Computed values

With HSE06, we obtain for the point defect Ta_i in diamond cubic silicon (remark: a lower state may be missing; a charge may not be stable; this method missed its lab check on levels) a spectral width of the emission at T = 300 K (e⁻ capture, initial q = +1) of 0.20 eV. With HSE06, we obtain for the point defect Ir_Ga in beta-gallium oxide (Wyckoff letter i, multiplicity 4, bonded to 6 O, mean bond length 2.00 Å) an emission linewidth at 300 K for hole capture by the 0 charge state of 0.59 eV.